First-principles data

Q: What does DFT (r2SCAN) give for SnPbSr2O (space group P4/mmm) (remark: doubtful: the cell and its end members may not have kept one structure)?
A: The mixing energy relative to Sr3SnO and Pb3SnO in the Pm-3m structure is -77.89 meV/atom.